{"compound": "orthorhombic CaTiO3", "space_group": "Pnma", "method": "DD-r2SCANH", "lowest direct band-to-band transition energy minus band gap in DD-r2SCANH [eV]": 0.00}
{"compound": "lithium metaborate", "space_group": "Cmc21", "method": "DD-r2SCANH", "lowest direct band-to-band transition energy minus band gap in DD-r2SCANH [eV]": 0.00}
{"compound": "Ca5(BO3)3F", "space_group": "Cm", "method": "DD-r2SCANH", "lowest direct band-to-band transition energy minus band gap in DD-r2SCANH [eV]": 0.00}
{"compound": "NaLi3WO5", "space_group": "P-1", "method": "DD-r2SCANH with spin-orbit coupling", "lowest direct band-to-band transition energy minus band gap in DD-r2SCANH [eV]": 0.04}
{"compound": "In2W3O12", "space_group": "P2/c", "method": "DD-r2SCANH with spin-orbit coupling", "lowest direct band-to-band transition energy minus band gap in DD-r2SCANH [eV]": 0.06}
{"compound": "lutetium oxide chloride", "space_group": "C2/m", "method": "DD-r2SCANH with spin-orbit coupling", "lowest direct band-to-band transition energy minus band gap in DD-r2SCANH [eV]": 0.03}
{"compound": "CsRbCl2", "space_group": "Pmma", "method": "DD-r2SCANH with spin-orbit coupling", "lowest direct band-to-band transition energy minus band gap in DD-r2SCANH [eV]": 0.00}
{"compound": "Cs2AgCuBr6", "space_group": "I4/mmm", "method": "DD-r2SCANH with spin-orbit coupling", "lowest direct band-to-band transition energy minus band gap in DD-r2SCANH [eV]": 0.08}
{"compound": "dipotassium sulfide", "space_group": "Fm-3m", "method": "DD-r2SCANH", "lowest direct band-to-band transition energy minus band gap in DD-r2SCANH [eV]": 0.20}
{"compound": "ZnP2O6", "space_group": "C2", "method": "DD-r2SCANH with spin-orbit coupling", "lowest direct band-to-band transition energy minus band gap in DD-r2SCANH [eV]": 0.25}
{"compound": "layered α-lithium metaaluminate", "method": "DD-r2SCANH", "lowest direct band-to-band transition energy minus band gap in DD-r2SCANH [eV]": 0.10}
{"compound": "Sr2Sb2O2Se3", "space_group": "C2/c", "method": "DD-r2SCANH with spin-orbit coupling", "lowest direct band-to-band transition energy minus band gap in DD-r2SCANH [eV]": 0.01}